Simulation summary

| Compound | Space group | Method | Electron effective mass m* [m0] |
|---|---|---|---|
| orthorhombic Cd₂Mg₂SSe₂Te | Amm2, no. 38 | OFR2 | 0.16 |
| monoclinic Li₂Na₂O₂S₂Zr | C2/m, no. 12 | WC | 1.55 |